## FeSi-type RuSi, substitutional As on the Si site, 1 out of 16
DFT-PBE results
substitutional energy: 1.41 eV

## SnSe2O6 in No. 205, substitutional Al on the Sn site, 1 out of 4
DFT-PBE results
remark: doubtful
substitutional energy: -1.74 eV

## B2 RuAl in Pm-3m, Si substituting for Al, 1 in 16
SevenNet-l3i5 (machine-learned potential) results
substitutional energy: -0.42 eV

## GeCS4 in No. 82, substitutional In on the Ge site, 1 out of 5
WC results
remark: doubtful: it includes the strain energy of another functional's geometry
substitutional energy: 0.54 eV

## SnSi4C5 in I-4m2, P substituting for C (site 1 of 3), 1 in 25
PBE+D3 results
remark: doubtful: it includes the strain energy of another functional's geometry
substitutional energy: 1.36 eV

## YTaW4 in No. 216, substitutional Nb on the Ta site, 1 out of 4
PET-OMat-S (machine-learned potential) results
substitutional energy: 0.02 eV

## Pb4CdSnTe6 in P-3m1, In substituting for Pb (site 2 of 2), 1 in 12
PET-OMat-S (machine-learned potential) results
substitutional energy: 0.28 eV

## GaAlNAs in R3m, Pb substituting for Ga, 1 in 7
DFT-PBE results
remark: doubtful
substitutional energy: 2.68 eV

## Cu, Mn substitutional, 1 out of 27
DFT-PBEsol results
substitutional energy: 0.59 eV

## Hf3CN2 in No. 164, substitutional S on the N site, 1 out of 8
DFT-PBE results
remark: doubtful: it includes the strain energy of another functional's geometry
substitutional energy: 2.50 eV

## SrGaAl2Si in No. 164, substitutional Au on the Ga site, 1 out of 8
r²SCAN+SOC results
remark: doubtful: it includes the strain energy of another functional's geometry
substitutional energy: -0.74 eV

## Al3GaO6 in R3, Sn substituting for Al (site 2 of 3), 1 in 12
DFT-PBE results
substitutional energy: 6.57 eV

## CdInAlO4 in No. 160, substitutional Sn on the In site, +1.5% biaxial strain in the (0001) plane (indexed on the ordered cell), 1 in 4
DFT-r2SCAN results
remark: doubtful: it includes the strain energy of another functional's geometry
substitutional energy: 0.80 eV

## ordered Ga0.5Al0.5N in No. 160, substitutional Zn on the Ga site, 1 out of 7
MACE-MPA-0 (machine-learned potential) results
substitutional energy: 1.55 eV

## Li2CdPd in No. 225, substitutional Ga on the Pd site, 1 out of 8
PET-OMat-S (machine-learned potential) results
substitutional energy: 0.53 eV

## PdSe2 in No. 205, substitutional Au on the Pd site, 1 out of 8
DFT-PBE results
remark: doubtful: it includes the strain energy of another functional's geometry
substitutional energy: 0.91 eV